{"formula": "Na₆LiAl₃Ge₂O₁₂(100) surface", "sg": "Pc", "xc": "DFT-r2SCAN", "remark": "may be polar", "surface energy [J/m²]": 1.92}
{"formula": "Ti₃Co₄Be₇Si(100) surface", "sg": "Fm3̄m", "case": "no spin", "xc": "DFT-r2SCAN", "surface energy [J/m²]": 2.59}